First-principles data

trigonal Ta2CS(0001) surface (P-3m1); r²SCAN; work function 5.4 eV
FeB-type LaSi (Pnma), (110) surface; r2SCAN+rVV10; work function 2.9 eV
orthorhombic Cu5Sb4Te5(100) surface (Imm2); r²SCAN; work function 4.5 eV
orthorhombic Sc2Zr7N10(001) surface (Cmcm); r²SCAN; work function 3.6 eV
monoclinic MnFe3Ga(11-1) surface (P21/m); r²SCAN; work function 3.8 eV
hexagonal Ta4CN3(10-10) surface (P63/mmc); r²SCAN; work function 4.9 eV
cubic Y2RuRh(211) surface (Fm-3m); r²SCAN; work function 3.2 eV
tetragonal Pt3Te(001) surface (I4/mmm); r2SCAN+D4; work function 3.9 eV